Computed values

1. rock-salt ScN (space group Fm-3m), (001) surface, 9.0 Å film: optB88-vdW (remark: doubtful: the gap is so narrow that the bands may be crossed or inverted) calculated minimum vertical band gap 0.121 eV [observed: bulk ScN (rock-salt, Fm-3m): smallest direct gap = 2.1 eV]
2. Ga2Al3Sb5 (space group C2): HSE06@PBE calculated minimum vertical band gap 1.603 eV
3. Ge1 S2 Sn1 (space group #26): DFT-LDA calculated minimum vertical band gap 0.994 eV
4. Cd1 S2 Zn1 (112̄0) (space group #156), 8.0 Å film: AM05 calculated minimum vertical band gap 2.330 eV
5. Sb2S3 (space group R-3m), sheet, 3 layers: HSEsol calculated minimum vertical band gap 0.825 eV [observed: bulk Sb2S3 (Pnma): smallest direct gap = 1.72 eV (single crystal, direct, optical absorption)]
6. Cd1 Mg1 S2 (space group #156): HSE06@PBE calculated minimum vertical band gap 2.920 eV
7. GeSiO4 (space group Cmmm): GGA-PBE calculated minimum vertical band gap 3.099 eV
8. RbBiO2 (space group C2/c): HSE calculated minimum vertical band gap 3.176 eV
9. Hf1 O4 Ti1 (100) (space group #119), 5.8 Å film: rSCAN calculated minimum vertical band gap 3.244 eV
10. Br3 Y1 (space group #12), two-dimensional structure, 2 layers: PBE+D3(BJ) calculated minimum vertical band gap 3.847 eV
11. ferroelectric LiTaO₃ (112̄0) (space group #161), 10.3 Å film: rVV10 calculated minimum vertical band gap 3.471 eV [observed: bulk LiTaO3 (R3c): smallest direct gap = 4.9 eV (298 K)]
12. S1 Sr1, (110) thin film, about 8 Å thick, with Ba for the outermost Sr: HSE06@PBE calculated minimum vertical band gap 3.011 eV
13. AlNbO4 (space group Pnc2), (010) surface, 11.5 Å film: HSEsol calculated minimum vertical band gap 4.541 eV
14. α-NaN₃ (100), 8.9 Å film: HSE06@PBE calculated minimum vertical band gap 5.463 eV
15. Ga1 In1 S2 (space group #160), two-dimensional structure, 2 layers: PBE0@PBE calculated minimum vertical band gap 2.984 eV
16. Mo2 S3 Se1 (space group #12), two-dimensional structure, 3 layers: r²SCAN calculated minimum vertical band gap 1.644 eV